First-principles data

CH₃CH₂OH* → CH₃CHOH* + H* step on the (111) facet of Rh precovered with 1.3 hfac per nm², 1.57 nm² cell, hfac: hexafluoroacetylacetonate by harmonic transition-state theory on r2SCAN+rVV10//rev-vdW-DF2 (remark: the same calculation in rev-vdW-DF2 missed its lab check on clean surfaces' barriers; the slab's lower magnetic state isn't used) -> 200 °C forward rate constant, log10(k/s⁻¹) 5.6, 300 °C forward rate constant, log10(k/s⁻¹) 6.9, 400 °C forward rate constant, log10(k/s⁻¹) 7.8, log10 of the reverse rate coefficient in s⁻¹ per surface site at 300 °C, for unit coverages of the reacting species 5.8
CH₂CHCH₂ + O → CH₂CHCH + OH reaction with all species adsorbed on Ir(100) by harmonic transition-state theory on optB88-vdW//rev-vdW-DF2 (remark: the same calculation in rev-vdW-DF2 missed its lab check on barriers) -> log₁₀(k1/s⁻¹), forward step, per site with θ = 1 for each adsorbed reactant, T = 200 °C 4.0, log₁₀(k1/s⁻¹), forward step, per site with θ = 1 for each adsorbed reactant, T = 300 °C 5.5, log₁₀(k1/s⁻¹), forward step, per site with θ = 1 for each adsorbed reactant, T = 400 °C 6.6, log10 of the reverse rate coefficient in s⁻¹ per surface site at 300 °C, for unit coverages of the reacting species 3.0